r2SCAN+U run on CoF₄Rb₂ in I4/mmm, tetragonal, (001) surface plane, top layer RbF, then CoF₂ finished: surface energy = 0.17 J/m2
r2SCAN run on CGeMn₂ in P6₃/mmc, hexagonal, (10-10) surface plane, top layer Ge (out of Mn₂Ge), then 2 Mn (out of Mn₂Ge) and 2 C finished: surface energy = 1.35 J/m2
r2SCAN run on Co2TaAl in Fm-3m, (110) surface, ending in Co2TaAl over Co2TaAl finished: surface energy = 2.77 J/m2
r2SCAN run on ClErO₃Se in Pnma, orthorhombic, (001) surface plane, top layer OCl, then Se finished: surface energy = 0.79 J/m2
r2SCAN run on rubidium chlorochromate in P2₁/c, monoclinic, (001) surface plane, top layer O, then RbCrCl finished: surface energy = 0.15 J/m2
r2SCAN run on CuFeS2 in I-42d, (101) surface, ending in half a plane of S over Fe, S and Cu finished: surface energy = 0.95 J/m2
r2SCAN+rVV10 run on InS₂Y₄ in Cmcm, orthorhombic, (130) surface plane, top layer In, then Y finished: surface energy = 1.01 J/m2
r2SCAN run on PdY₃ in Pnma, orthorhombic, (010) surface plane, top layer Y, then YPd finished: surface energy = 1.10 J/m2
r2SCAN run on ClO₃RbU in P2₁/m, monoclinic, (001) surface plane, top layer Cl, then RbO finished: surface energy = 0.11 J/m2
r2SCAN run on eta-CCr₃Nb₃, (100) surface plane, top layer a half layer of Cr₂C₂, then 2 Cr finished: surface energy = 3.42 J/m2
r2SCAN run on NbO₆SbTi in P-1, triclinic, (010) surface plane, top layer O, then O and O finished: surface energy = 0.79 J/m2
r2SCAN+U run on CoHfO₈Sr₄ in Cmmm, orthorhombic, (010) surface plane, top layer O, then O and 2 Sr finished: surface energy = 0.72 J/m2
r2SCAN+U run on manganese(III) hydrogen diphosphate in P2₁/c, monoclinic, (001) surface plane, top layer Mn, then HO₄ finished: surface energy = 0.64 J/m2
r2SCAN run on FNdSe in P4/nmm, tetragonal, (101) surface plane, top layer Nd, then F finished: surface energy = 1.01 J/m2
r2SCAN run on PSc₃ in Pnma, orthorhombic, (001) surface plane, top layer P, then 3 Sc finished: surface energy = 1.47 J/m2
r2SCAN+rVV10 run on BaPdS₂ in Cmcm, orthorhombic, (130) surface plane, top layer S, then BaS finished: surface energy = 0.70 J/m2
r2SCAN+U run on C₂MnO₆Sr in R-3, rhombohedral, (01-12) surface plane, top layer a half layer of O, then C, O, a half layer of O and SrMn finished: surface energy = 0.58 J/m2
r2SCAN run on Ag₂Mg₄Sr in P4₂/mnm, tetragonal, (100) surface plane, top layer a half layer of Sr, then Mg finished: surface energy = 0.81 J/m2
r2SCAN+rVV10 run on MgHg3Se4 in P-43m, (100) surface, ending in half a plane of Hg over 2 Se finished: surface energy = 0.27 J/m2
r2SCAN run on potassium tetrafluoroargentate in I4/mcm, tetragonal, (112) surface plane, top layer F, then 2 F finished: surface energy = 0.27 J/m2
r2SCAN+rVV10 run on beta-copper monoiodide in P-3m1, trigonal, (01-11) surface plane, top layer Cu, then I finished: surface energy = 0.20 J/m2
r2SCAN run on PSSc₄Se₂ in P2/m, monoclinic, (111) surface plane, top layer PSSc4Se2, then PSSc4Se2 finished: surface energy = 0.66 J/m2
r2SCAN run on sodium orthothioborate in C2/c, monoclinic, (11-1) surface plane, top layer S, then Na finished: surface energy = 0.26 J/m2
r2SCAN+U run on Ba₃Mo₂O₁₈P₄ in P-1, triclinic, (01-1) surface plane, top layer O (out of BaO₂P), then O, BaOP (out of BaO₂P) and 2 O finished: surface energy = 0.55 J/m2
r2SCAN run on tetragonal diindium trisulfide, (110) surface plane, top layer a half layer of In, then In₃S₆ finished: surface energy = 0.40 J/m2
r2SCAN run on beta-barium metaphosphate, (010) surface plane, top layer O, then P and 2 O finished: surface energy = 0.40 J/m2
r2SCAN run on Ag₄Bi₂O₅ in Pnna, orthorhombic, (101) surface plane, top layer BiO, then O finished: surface energy = 0.33 J/m2
r2SCAN run on SbSiV₆ in Pm-3, cubic, (111) surface plane, top layer a half layer of Si, then 3 V finished: surface energy = 2.31 J/m2
r2SCAN run on orthorhombic tungstia in Pbcn, orthorhombic, (010) surface plane, top layer O, then WO finished: surface energy = 1.47 J/m2
r2SCAN run on LaSn in Cmcm, orthorhombic, (110) surface plane, top layer La, then Sn finished: surface energy = 1.14 J/m2
r2SCAN run on AlCaPd in Pbcm, orthorhombic, (001) surface plane, top layer a half layer of Al, then CaPd finished: surface energy = 1.09 J/m2
r2SCAN+U run on InO₆V₂ in P-1, triclinic, (110) surface plane, top layer 2 O, then 2 O and V₂O finished: surface energy = 0.70 J/m2